compound & space group & system & method & remark & result \\
\hline
Ga6PAs5(010) surface & Cm & 18.2 Å film & SevenNet-l3i5 (machine-learned potential) & - & surface energy 0.53 J/m² \\
Li2ClBr & P4/mmm & neutral antisite Cl on the Br sublattice, 32-atom cell, from the pure elements & PBE+D3(BJ) & doubtful: it includes the strain energy of another functional's geometry & formation energy -0.36 eV \\
BaCuInH6 & F-43m & (110) surface, 8.1 Å film & DFT-PBEsol & - & surface energy 0.71 J/m² \\
indium trifluoride & R-3m & - & DFT-PBEsol & - & elastic constant C44 74.02 GPa; Poisson's ratio (Hill average) 0.331; longitudinal speed of sound in a polycrystal 5.923 km/s; transverse speed of sound in a polycrystal 2.980 km/s; elastic Debye temperature 381.0 K \\
carbon & - & substitutional P impurity in a sheet, 1 in 32 & DFT-HSE06 & - & electron affinity 3.86 eV \\
vanadium molybdenum nitride (VMo3N4) & P-3m1 & - & DFT-PBE & - & density of states within about 0.4 eV of the Fermi level 0.421 states/eV per atom \\
Cs6OBr4 & R-3c & - & DFT-PBEsol & - & volume 41.4 Å³ per atom \\
D1a WNi4(001) surface & - & 5.3 Å film & MACE-MPA-0 (machine-learned potential) & - & surface energy 3.00 J/m² \\
scandium aluminum nitride (Sc2AlN3) & P-3m1 & neutral antisite Sc on the Al sublattice, 24-atom cell, from the pure elements & DFT (LDA) & doubtful: it includes the strain energy of another functional's geometry & formation energy -1.41 eV \\
MoSSe & P-3m1 & - & HSE06@PBE & - & theoretical smallest direct gap 2.209 eV \\
indium aluminum carbide (InAl3C3) & P-6m2 & - & PET-OMAD-S (machine-learned potential) & - & formation energy 0.32 eV per atom \\
Ba-Sr-Ga-Al compound BaSrGa3Al & P3m1 & - & PET-OMAD-S (machine-learned potential) & - & lowest optical phonon at the zone centre (negative if imaginary) 60.97 cm⁻¹ \\